compound & system & method & volume [Å³/atom] \\
\hline
chalcopyrite CuBSe2 & -1.5% (100) biaxial strain & HSE & 16.7 \\